Computed values

## NaAu3MnTe4 (P-43m, No. 215), cell parameters taken from NaAu3TiTe4
PBEsol results
magnetization M: 0.34 Bohr magnetons per atom